Sc$_{2}$SnGeO$_{7}$ [Cm, monoclinic]
functional: sX-LDA
remark: doubtful: it includes the strain energy of another functional's geometry
formation energy referenced to the C2/m phases of Sc$_{2}$Ge$_{2}$O$_{7}$ and Sc$_{2}$Sn$_{2}$O$_{7}$: -0.285 meV atom⁻¹